{"compound": "HfIr2Sn", "space_group": "P63/mmc", "method": "r2SCAN", "ε2 at 3 eV excluding the intraband (Drude) term": 14, "ε2 at 5 eV excluding the intraband (Drude) term": 9.5}
{"compound": "CaPr2B10O19", "space_group": "C2", "method": "r2SCAN", "conduction-band effective mass [m0]": 14.00}
{"compound": "C4H13N3NiO6V2", "space_group": "P-1", "method": "r²SCAN+rVV10", "elastic modulus c11 [GPa]": 38.9, "elastic modulus c12 [GPa]": 16.7, "elastic modulus c13 [GPa]": 11.5, "elastic modulus c22 [GPa]": 40.1, "elastic modulus c23 [GPa]": 7.6, "elastic modulus c33 [GPa]": 34.5}
{"compound": "Ba2KO5Pa", "space_group": "Immm", "method": "r2SCAN", "EFG Vzz (K) [×10²¹ V/m²]": 2.26, "asymmetry parameter η of the K EFG tensor": 0.09, "K quadrupolar coupling constant CQ (absolute value) [MHz]": 3.29, "position of the highest-frequency peak in the potassium NQR spectrum [MHz]": 1.65, "EFG Vzz (Ba) [×10²¹ V/m²]": 11.0, "asymmetry parameter η of the Ba EFG tensor": 0.67}